| Crystal | Symmetry | Theory | Net magnetic moment [μB/atom] |
|---|---|---|---|
| trigonal Ni2MoO6 | P-3 | r²SCAN+U | 0.0 |